First-principles data

crystal & symmetry & system & method & remark & result \\
\hline
a free-standing (100) film of 8 cation layers cut from tetragonal (P42/nmc) Hf0.5Zr0.5O2 & - & indexed on a 3.6 × 3.6 × 5.2 Å cell, Hf and Zr in alternate planes, with 5 H2O taken up on each face per 37 Å² cell & one-shot HSE06 on r2SCAN+rVV10 orbitals and geometries & not checked against measurements; it may have no barrier to the lower form; some molecules are loosely bound and turn easily; sensitive to the arrangement of H; only metastable; the k-mesh can miss a band edge & ionisation energy (mean of both faces) 6.70 eV; electron affinity (mean of both faces) 0.76 eV \\
rhombohedral perovskite LaAlO$_3$ & - & vacancy–Hf defect pair (VAl–HfAl), minimum-energy configuration at every charge state & HSE06 hybrid DFT & rough, as the host's stress is far from linear; not checked against measurements & relaxation volume (charge -2, Fermi level at the valence band top) 24.1 Å³; relaxation volume (charge -2, Fermi level at the conduction band bottom) 27.0 Å³; slope of the formation energy with tensile biaxial strain in the (001) plane (charge -2, Fermi level at the valence band top) -486 meV/%; slope of the formation energy with tensile strain under uniaxial stress along [100] (charge -2, Fermi level at the valence band top, minimum over orientations) -120 meV/%; slope of the formation energy with tensile strain under uniaxial stress along [100] (charge -2, Fermi level at the valence band top, maximum over orientations) -99 meV/% \\
zinc-blende AlP & F-43m & Ir on Al's site & G₀W₀@r2SCAN + r2SCAN relaxation energies & spin-orbit coupling matters here, and is left out; less sure for a partly filled d or f shell; a doubtful quasiparticle; not converged with the cell's size; not checked against measurements & transition level above valence band (+1/0) 1.36 eV \\
reaction of adsorbed Al(C$_2$H$_5$)$_3$ with adsorbed CuCl to form adsorbed Al(C$_2$H$_5$)$_3$Cl and an adsorbed copper atom on Al/Cu-terminated θ-CuAl$_2$(101) & - & - & optB88-vdW//rev-vdW-DF2 & this method puts whole depositions too far uphill & reaction energy (each species adsorbed separately) 0.09 eV \\
Al(CH3)3 adsorbed on Pt(111) & - & - & optB88-vdW//rev-vdW-DF2 & the same calculation in rev-vdW-DF2 missed its lab check; a bond is so stretched that an adsorbate may be little more than its pieces & adsorption energy (negative if bound) -2.68 eV; formation energy (against Al(s), CH4(g) and H2(g)) -0.86 eV \\
m-HfO$_2$($\bar{1}$11) fluorinated to 18.3 F atoms/nm² & - & one impact of a neutral 25 eV Xe atom, perpendicular incidence, path 1.14 Å from F lying 1.0 Å above the top and 1.30 Å from Hf lying 0.5 Å below the top, slab temperature 0 K & PBEsol on r2SCAN geometries & not checked against measurements; one trajectory, not a mean; too near zero to tell its sign & lasting energy change (of the relaxed slab and whatever left it, at rest, over the untouched slab and the free projectile) 0.01 eV \\
galena (PbS) & - & Mo interstitial (Mo$_{\mathrm{i}}$), at the chemical-potential limit giving the lowest formation energy, Δμ(Mo) = -0.3 eV (elemental reference) & r2SCAN+rVV10 with HSE06 band edges & a lower state may be missing; an unsure finite-size correction; not checked against measurements & formation energy with Fermi level at valence band top (charge +6) 1.97 eV \\
the reaction CHCHCCH(O)CH2CH2CC* → CHCHCCH(O)CH2CHCC* + H* on Rh(100) & - & - & rev-vdW-DF2 & not checked against measurements & reaction energy (each species adsorbed separately) 0.58 eV \\